{"compound": "elemental silicon", "space_group": "P63/mmc, hexagonal", "system": "inclusion of four cubically stacked layers on (0001), for the two interfaces together", "method": "r²SCAN", "remark": "not checked against measurements", "fault energy per unit area [mJ/m²]": -138, "unrelaxed fault energy [mJ/m²]": -130}
{"compound": "CuAu intermetallic", "space_group": "P4/mmm, tetragonal", "system": "antiphase boundary on (111), displacement vector 1/2[10-1]", "method": "PBEsol on r2SCAN geometries", "remark": "the same calculation in r2SCAN missed its lab check", "fault energy per unit area [mJ/m²]": 61.5}